Computed values

At the GGA-PBEsol level, InGaAu2S6 (space group P1, No. 1) shows an avg. distance from Ga to its 5 NNs of 2.397 Å.